Q: What does r2SCAN with half a core hole give for an O atom (of a hydroxyl; neighbours Ga at 1.87 Å (which has 4 O), In at 2.22 Å (6 O); H at 0.980 Å; 0.98 Å from the defect) at interstitial H (charge +1; as a hydroxyl; nearest metals Ga at 2.4 Å, In at 2.7 Å, Ga at 2.8 Å, Zn at 2.9 Å and Ga at 2.9 Å) in reduced-density amorphous InGaZnO4 (ρ = 5.53 g cm⁻³) (remark: such values missed their lab check; a learned potential made the glass)?
A: The defect-induced shift of the same atom's O K-edge onset is 1.98 eV and the O K-edge XAS centroid shift vs. the same atom in the defect-free structure is 1.10 eV.